Computed values

Ni$_3$Fe$_2$Mn(1 0 0) slab (space group P4/nmm, no. 129), 7.0 Å thick film | LDA (remark: doubtful: it includes the strain energy of another functional's geometry) | E$_{surf}$ 3.26 J m-2
Rh2BiTe3 (space group P1) | r2SCAN | cell length a 9.692 angstrom | lattice parameter b 9.692 angstrom | unit-cell edge length c 9.690 angstrom
Ga$_2$Zn$_2$Mn$_3$ (space group C2/m, no. 12) | PBEsol | atomic volume 13.1 Å³/atom
SiCo3Ge2 (space group P6/mmm) | PBEsol+DMFT | maximum dynamically screened moment of a d shell in the paramagnetic state 0.089 μ_B | maximum instantaneous local moment of a d shell 1.360 μ_B | m*/m$_{band}$ 1.268